Calculated properties

We ran DFT-HSE06 on La3TiN4 (space group Pmn21, no. 31) and found that its calculated band gap E_g is 0.00 eV.
When YMg2Au4Ga (space group R-3m, no. 166) is calculated with DFT-r2SCAN, the real dielectric function ε_1(633 nm) is -11 and the imaginary part of the dielectric constant at a wavelength of 633 nm is 23.
When Zr6P2N (space group C2/m) is calculated with DFT-r2SCAN, the C44 is 101 GPa, the C55 is 81.6 GPa, the C66 is 99.0 GPa, the C15 is 4.9 GPa, the C25 is -1.3 GPa and the C35 is -5.1 GPa.
When Sc2SiSe (space group Cmcm, no. 63) is calculated with DFT-r2SCAN, the reflectivity for light of wavelength 450 nm is 34 %, the reflectivity for light of wavelength 550 nm is 36 %, the reflectivity for light of wavelength 633 nm is 41 % and the reflectivity for light of wavelength 650 nm is 42 %.